Simulation summary

Q: What does DFT (PBEsol) give for Nb2AsP (space group Cm) (-1.5% uniaxial strain along [100])?
A: The density of electronic states g(E) within roughly 0.4 eV on either side of the Fermi level is 0.269 states/eV per atom, the strain energy is 2.385 meV/atom and the σ (uniaxial, tension positive) is -3.040 GPa.

Task: estimate the DFT (PBE) result for TaSn (space group P6̄m2).
Answer: density of electronic states g(E) within roughly 0.4 eV on either side of the Fermi level 1.167 states/eV per atom

Q: What does DFT (PBE) give for CoPtNi6Si4 (space group Pm) (+1.6% uniaxial strain along [010])?
A: The density of electronic states g(E) within roughly 0.4 eV on either side of the Fermi level is 0.459 states/eV per atom, the strain energy is 1.734 meV/atom and the σ (uniaxial, tension positive) is 2.997 GPa.

Task: estimate the DFT (PBEsol) result for HfZr₂TiS₈ (space group Pmm2) (remark: doubtful).
Answer: density of electronic states g(E) within roughly 0.4 eV on either side of the Fermi level 0.369 states/eV per atom and spin polarization ratio near the Fermi energy 21.93 %

Q: What does DFT (PBEsol) give for La₄Bi₃ (space group I4̄3d)?
A: The density of electronic states g(E) within roughly 0.4 eV on either side of the Fermi level is 0.949 states/eV per atom.

Q: What does DFT (PBEsol) give for Ga₃Al₃NAs₅ (space group Pm) (ε_[001] = +1.2%, uniaxial)?
A: The density of electronic states g(E) within roughly 0.4 eV on either side of the Fermi level is 0.038 states/eV per atom, the strain energy is 1.093 meV/atom and the σ (uniaxial, tension positive) is 1.430 GPa.

Q: What does DFT-LDA give for Co₃NiSi₈ (space group Pmmm) (remark: doubtful: the average over energy may be far from the value at the Fermi level itself, and can even change the other way)?
A: The density of electronic states g(E) within roughly 0.4 eV on either side of the Fermi level is 0.268 states/eV per atom.

Q: What does DFT (PBE) give for KAg₃Se₂ (space group C2/m) (+2.4% biaxial strain parallel to (010)) (remark: doubtful)?
A: The density of electronic states g(E) within roughly 0.4 eV on either side of the Fermi level is 0.054 states/eV per atom.

Q: What does DFT (PBE) give for HfZr₅N₆ (space group P6̄m2) (sheared by +1.5% between the [0001] and [11̄00] axes)?
A: The density of electronic states g(E) within roughly 0.4 eV on either side of the Fermi level is 0.262 states/eV per atom.

Task: estimate the GFN1-xTB (tight binding) result for Nb₂WMoSe₈ (space group Imm2) (-4.5% (010) biaxial strain, out-of-plane dimension fixed).
Answer: density of electronic states g(E) within roughly 0.4 eV on either side of the Fermi level 0.621 states/eV per atom

Task: estimate the DFT (PBE) result for Cr₂WMoN₄ (space group P3̄m1) (18% unlike-species pairs, P3m1 ordering).
Answer: density of electronic states g(E) within roughly 0.4 eV on either side of the Fermi level 0.621 states/eV per atom and ΔE relative to the P3m1 ordered structure (9% unlike pairs) 6.959 meV/atom

Q: What does PBE+D3 give for Si₅GeP₈ (space group Pm) (-1.5% biaxial strain parallel to (010))?
A: The density of electronic states g(E) within roughly 0.4 eV on either side of the Fermi level is 0.119 states/eV per atom.

Task: estimate the DFT (PBEsol) result for LaYCo₄Cd₄As₄ (space group Pm) (lattice fixed to that of LaYCo₄Au₄As₄).
Answer: density of electronic states g(E) within roughly 0.4 eV on either side of the Fermi level 0.639 states/eV per atom

Q: What does r2SCAN meta-GGA give for VO2 (space group Pmc21) (at 3 GPa) (remark: not the ground state; doubtful: the cells may differ in a second way, such as a distortion that only some of them made, so their differences needn't come from the stated change)?
A: The density of electronic states g(E) within roughly 0.4 eV on either side of the Fermi level is 0.498 states/eV per atom, the spin polarization ratio near the Fermi energy is 3.37 % and the maximum local spin moment is 0.904 μB.

Task: estimate the r2SCAN meta-GGA result for Ta2Nb3MoC6 (space group P3m1) (-1% biaxial strain in the (11-20) plane).
Answer: density of electronic states g(E) within roughly 0.4 eV on either side of the Fermi level 0.349 states/eV per atom

Q: What does GFN1-xTB (tight binding) give for W2MoReS8 (space group P-6m2) (remark: doubtful: it relaxed to a cell whose proportions differ from the given one's by over 8%)?
A: The density of electronic states g(E) within roughly 0.4 eV on either side of the Fermi level is 0.231 states/eV per atom.

Task: estimate the DFT (PBEsol) result for V₄CP₂ (space group P6̄2m).
Answer: density of electronic states g(E) within roughly 0.4 eV on either side of the Fermi level 0.622 states/eV per atom

Task: estimate the DFT (PBE) result for MoPt₂Si₃ (space group Pmc2₁) (ε_[001] = -2.25%, uniaxial).
Answer: density of electronic states g(E) within roughly 0.4 eV on either side of the Fermi level 0.215 states/eV per atom, strain energy 7.180 meV/atom and σ (uniaxial, tension positive) -7.032 GPa

Q: What does DFT (PBEsol) give for Ru₃WO₈ (space group R3̄)?
A: The density of electronic states g(E) within roughly 0.4 eV on either side of the Fermi level is 0.618 states/eV per atom.

Q: What does DFT (PBEsol) give for Pb₅Ge₇ (space group Cm) (lattice fixed to that of Sn₅Ge₇)?
A: The density of electronic states g(E) within roughly 0.4 eV on either side of the Fermi level is 0.433 states/eV per atom.

Q: What does DFT-LDA give for Mo₃NbS₈ (space group Pmm2)?
A: The density of electronic states g(E) within roughly 0.4 eV on either side of the Fermi level is 0.241 states/eV per atom.

Q: What does DFT (PBEsol) give for Si₃CGe₂ (space group Cm) (+1% biaxial strain parallel to (010))?
A: The density of electronic states g(E) within roughly 0.4 eV on either side of the Fermi level is 0.161 states/eV per atom, the strain energy is 1.929 meV/atom and the ⟨σ_∥⟩ (tension positive) is 1.875 GPa.

Q: What does DFT (PBEsol) give for ZrWMo₄N₆ (space group P3m1) (ε_[11̄00] = +2.4%, uniaxial)?
A: The density of electronic states g(E) within roughly 0.4 eV on either side of the Fermi level is 0.422 states/eV per atom, the strain energy is 8.132 meV/atom and the σ (uniaxial, tension positive) is 10.86 GPa.

Q: What does WC give for Pd₂Se₃S (space group P2₁) (remark: doubtful)?
A: The density of electronic states g(E) within roughly 0.4 eV on either side of the Fermi level is 0.231 states/eV per atom.